Simulation summary

Calculations on MgCoCuO3 [Pmn2_1, No. 31] with BEEF-vdW yield a density of states within about 0.4 eV of the Fermi level of 0.717 states/eV per atom and a largest spin moment on one atom of 1.733 μB.
Calculations on a neutral Cr-site vacancy in CrMnCoSi [F-43m, No. 216] (cell size N_atoms = 32) with r2SCAN meta-GGA (remark: doubtful: the run may have ended in a false, metastable or unconverged electronic or spin state) yield a density of states within about 0.4 eV of the Fermi level of 0.444 states/eV per atom, a spin polarisation near the Fermi level of 49.65 %, a net spin moment of the cell of 57.83 μB and a largest spin moment on one atom of 3.557 μB.
Calculations on RhNiZn2 [P4/mmm, No. 123] with r2SCAN+rVV10 yield a density of states within about 0.4 eV of the Fermi level of 0.389 states/eV per atom.
Calculations on a Bi dopant on a Nb site (site 3 of 3) in BaNb7O9 [P4/mmm, No. 123] (1 out of 14) with r2SCAN+SOC yield a density of states within about 0.4 eV of the Fermi level of 0.255 states/eV per atom.